Simulation summary

crystal	space group	system	theory	remark	result
intermediate in the aqueous oxidation of the Si-H bond of Si(GeH3)F2-H (a cluster model of SiGe) by H2O2	-	3 further explicit waters, etchant at 1 mol/L, multistep oxidation; at this point: adduct	ωB97M-V/SMD//B3LYP-D4	-	WBI(Si–H_leaving) 0.86; IAO charge on the central Si atom 1.35 e; IAO partial charge of the leaving hydrogen atom -0.21 e; WBI of the newly formed Si–O bond 0.48
N at the coincidence interface of Rh(111) with N-terminated WC-type TaN(0001)	-	substituting on the most open Rh site, one solute atom per 1.00 nm², matched at 16:13 surface cells, rotated by 13.9°, TaN strained by 1.5% and 1.5%	DFT (r2SCAN)	not checked against measurements; an idealized interface, with no sites tried inside the TaN; the solute relaxes over 1 Å off that site	solute segregation energy, referenced to an interstitial site in bulk Rh (negative values favour segregation) 0.84 eV
B-Nb₂O₅	-	In-on-Nb substitution	DFT (r2SCAN)	-	number of unpaired electrons (q = 0) 0.0; number of unpaired electrons (q = -1) 1; number of unpaired electrons (q = -2) 0.0
unsupported 8-cation-layer (101) slab cleaved from ferroelectric o-ZrO₂ (Pca21)	-	polar axis c, 1×2 cell, with 3 × (F⁻ added on the positive face and O replaced by F on the negative face) per 74 Å² cell	LDA on r2SCAN+rVV10 geometries	not checked against measurements	bulk energy of the parent phase with respect to monoclinic P21/c bulk 40.1 meV per cation; vacuum level difference between the polar faces (positive minus negative) 1.08 eV
GaN (wurtzite), Zn content 16.7% and Zr content 16.7% of cation sites	-	(0001) film at 0% biaxial strain, one quasi-random Ga32Zn8Zr8N48 cell, single domain	DFT-PBEsol	the same calculation in r2SCAN+rVV10 missed its lab check	effective piezoelectric coefficient d33,f of a clamped film along the film normal 7.24 pm/V
bare Mo(110)	-	N atom (in C6H18N3Ti; bonded to 2 C and Ti) of the adsorbed product of the step Ti(NMe2)4 → Ti(NMe2)3* + NMe2*, coverage 0.89 per nm²	r2SCAN on r2SCAN+rVV10 geometries	the product may have lower forms; the hole is probably overscreened in this small cell	final-state Bader charge of N, including the core-hole charge -1.18 e; number of electrons gained by the adsorbate on core-hole formation from Bader analysis, which overestimates the charge transfer 0.75
amorphous In-Ga oxide (In:Ga = 3:1)	-	H atom (neighbours In at 1.81 Å (which has 5 O), In at 2.07 Å (5 O); nearest O at 2.52 and 2.62 Å) at interstitial H (charge -1; as H on metal; nearest metals In at 1.8 Å, In at 2.1 Å, In at 3.1 Å, In at 3.5 Å and In at 3.7 Å)	DFT (r2SCAN)	such values missed their lab check, which had only other elements; a learned potential made the glass; usually not the lowest form at this charge	nuclear quadrupole coupling constant C_Q of ²H 0.053 MHz; η_Q 0.20
CHF₃ on the (111) surface of rhodium	-	-	optB88-vdW//rev-vdW-DF2	the same calculation in rev-vdW-DF2 missed its lab check	adsorption energy (negative values indicate binding) -0.25 eV; energy of formation from HF(g), CH₄(g) and H₂(g) 1.73 eV
3C-GaP	-	interstitial H atom	G0W0@r2SCAN + r2SCAN relaxation energies	not converged with the cell's size; not checked against measurements	trap level E_t − E_v (+/−) 1.40 eV
MoH2Cp adsorbed on Si-terminated Mo5Si3(110)	-	-	optB88-vdW//rev-vdW-DF2	the same calculation in rev-vdW-DF2 missed its lab check	formation energy w.r.t. Mo(s) + CH₄(g) + H₂(g) 3.62 eV
asymmetric Σ3 (332̄)//(1̄ 1̄ 14) tilt boundary about [11̄0] in BCC Ta	-	-	DFT (r2SCAN)	-	maximum interstitial hole radius (hole center to nearest nucleus) 2.03 Å
cubic V	Im3̄m	Hᵢ migration	DFT (r2SCAN)	this method missed its lab check on activation energies; run without spin, though r2SCAN would give the crystal moments	activation barrier for 3D migration neglecting zero-point vibrational energy 0.10 eV; ZPE-corrected migration barrier for 3D diffusion 0.05 eV